Computed values

Crystal & Case & Method & Remark & Result \\
\hline
OH-terminated α-cristobalite SiO2(101) bearing 4.9 single Si–OH groups per square nanometer & Cl atom (in Cl2HO3Si; bonded to Si; one of 2 alike) of the adsorbed product of the step O-SiHCl2* + O3 → O-SiCl2(OOOH)* (earlier: SiHCl3 binds at O-H and loses Cl as HCl), surface coverage 0.61 nm⁻² & r2SCAN ΔSCF on r2SCAN+rVV10 geometries & not checked against measurements; the product may have lower forms & core-level Cl 2p3/2 binding-energy shift (relative to Cl bonded to Si in gaseous SiHCl3) -0.53 eV; initial-state part of the Cl 2p3/2 shift (relative to Cl bonded to Si in gaseous SiHCl3) -0.02 eV; final-state (screening) part of the Cl 2p3/2 shift (relative to Cl bonded to Si in gaseous SiHCl3) -0.51 eV \\
hydroxylated wurtzite ZnO(0001), with 5.6 bridging OH per nm² & Cl atom (bonded to Si; one of 2 alike) of intact adsorbed SiHCl3, coverage 0.92 per nm² & r2SCAN ΔSCF on r2SCAN+rVV10 geometries & not checked against measurements; the slab has an unscreened polarization field; at best metastable, as a reacted form is lower; a bond of the surface opens & core-level Cl 2p3/2 binding-energy shift (relative to Cl bonded to Si in gaseous SiHCl3) -4.00 eV; initial-state part of the Cl 2p3/2 shift (relative to Cl bonded to Si in gaseous SiHCl3) -2.26 eV; final-state (screening) part of the Cl 2p3/2 shift (relative to Cl bonded to Si in gaseous SiHCl3) -1.74 eV \\
gaseous trichlorosilane (SiHCl3) & Cl atom (bonded to Si; one of 3 alike), in the isolated-molecule limit & all-electron r2SCAN ΔSCF on r2SCAN+rVV10 geometries & - & core-level Cl 2p3/2 binding-energy shift (relative to Cl bonded to H in gaseous HCl) -0.76 eV \\
(111)-oriented bixbyite Y2O3 with a bare surface & Cl atom (bonded to Mo, and to Y of the surface; Cl-Mo 2.67 Å, Cl-surface Y 2.77 Å) of intact adsorbed MoO2Cl2, surface coverage 0.52 nm⁻² & r2SCAN ΔSCF on r2SCAN+rVV10 geometries & not checked against measurements; partly dissociated, with a bond stretched by over 18%; at best metastable, as a reacted form is lower & core-level Cl 2p3/2 binding-energy shift (relative to Cl bonded to Mo in gaseous MoO2Cl2) -3.11 eV; initial-state part of the Cl 2p3/2 shift (relative to Cl bonded to Mo in gaseous MoO2Cl2) -1.95 eV; final-state (screening) part of the Cl 2p3/2 shift (relative to Cl bonded to Mo in gaseous MoO2Cl2) -1.16 eV \\
bare zinc-blende ZnS(110) & Cl atom (in Cl3Si; bonded to Si; one of 2 alike) of reacted SiCl4 (split into Cl3Si (on S and Zn) and Cl (on Zn)), coverage 0.82 per nm² & r2SCAN ΔSCF on r2SCAN+rVV10 geometries & not checked against measurements; other products may be lower & core-level Cl 2p3/2 binding-energy shift (relative to Cl bonded to Si in gaseous SiCl4) -1.63 eV; initial-state part of the Cl 2p3/2 shift (relative to Cl bonded to Si in gaseous SiCl4) -0.43 eV; final-state (screening) part of the Cl 2p3/2 shift (relative to Cl bonded to Si in gaseous SiCl4) -1.20 eV \\
bare Nb(110) & Cl atom (in Cl4Mo; bonded to Mo, and to 3 Nb of the surface; one of 4 alike) of the adsorbed product of the step MoCl5 → MoCl4* + Cl*, coverage 0.81 per nm² & r2SCAN ΔSCF on r2SCAN+rVV10 geometries & not checked against measurements; the product may have lower forms & core-level Cl 2p3/2 binding-energy shift (relative to Cl bonded to H in gaseous HCl, after adding the adsorbate-free surface's work function) -2.82 eV; initial-state part of the Cl 2p3/2 shift (relative to Cl bonded to H in gaseous HCl, after adding the adsorbate-free surface's work function) 1.46 eV; final-state (screening) part of the Cl 2p3/2 shift (relative to Cl bonded to H in gaseous HCl, after adding the adsorbate-free surface's work function) -4.28 eV \\
clean α-Al2O3(0001) & Cl atom (in Cl3Si; bonded to Si, and to Al of the surface; one of 2 alike) of the adsorbed product of the step SiCl3* → SiCl2* + Cl* (earlier: Si2Cl6 dissociates at its bond to SiCl3; SiCl3 = trichlorosilyl), surface coverage 0.73 nm⁻² & PBEsol ΔSCF on r2SCAN+rVV10 geometries & not checked against measurements; the product may have lower forms & core-level Cl 2p3/2 binding-energy shift (relative to Cl bonded to Si in gaseous Si2Cl6) -2.05 eV \\
HfO2(001) (monoclinic, fluorinated, bridging F: 7.6 nm⁻²) & Cl atom (bonded to B; one of 2 alike) of intact adsorbed BCl3, surface coverage 0.95 nm⁻² & HSE06 ΔSCF on r2SCAN+rVV10 geometries & not checked against measurements; one of several forms of this termination; the surface is metastable, as it has a lower form; partly dissociated, with a bond stretched by over 18% & core-level Cl 2p3/2 binding-energy shift (relative to Cl bonded to B in gaseous BCl3) -2.56 eV \\
clean rutile TiO2(110) & Cl atom (in Cl3Ti; bonded to Ti) of the adsorbed product of the step TiCl4 → TiCl3* + Cl*, surface coverage 0.87 nm⁻² & r2SCAN ΔSCF on r2SCAN+rVV10 geometries & not checked against measurements; the product may have lower forms & core-level Cl 2p3/2 binding-energy shift (relative to Cl bonded to Ti in gaseous TiCl4) -1.89 eV; initial-state part of the Cl 2p3/2 shift (relative to Cl bonded to Ti in gaseous TiCl4) -0.46 eV; final-state (screening) part of the Cl 2p3/2 shift (relative to Cl bonded to Ti in gaseous TiCl4) -1.43 eV \\
Si0.5Ge0.5(100)(2×1) surface with one chlorine atom bonded to each end of every dimer & Cl atom (in CH3AlCl; bonded to Al) of reacted AlMe2Cl (split into CH3AlCl2 (with Cl from the slab, on Cl) and CH3 (on Si)), surface coverage 0.82 nm⁻² & PBEsol ΔSCF on r2SCAN+rVV10 geometries & not checked against measurements; one random arrangement of the alloy; other products may be lower & core-level Cl 2p3/2 binding-energy shift (relative to Cl bonded to Al in gaseous AlMe2Cl) -1.16 eV \\
clean hexagonal 4H-SiC(11-20) & Cl atom (in C2H6ClSi; bonded to Si, and to Si of the surface) of reacted SiMe3Cl (split into C2H6ClSi (on C and Si) and CH3 (on Si)), surface coverage 0.93 nm⁻² & r2SCAN ΔSCF on r2SCAN+rVV10 geometries & not checked against measurements; other products may be lower & core-level Cl 2p3/2 binding-energy shift (relative to Cl bonded to Si in gaseous SiMe3Cl) 0.54 eV; initial-state part of the Cl 2p3/2 shift (relative to Cl bonded to Si in gaseous SiMe3Cl) 2.53 eV; final-state (screening) part of the Cl 2p3/2 shift (relative to Cl bonded to Si in gaseous SiMe3Cl) -1.99 eV \\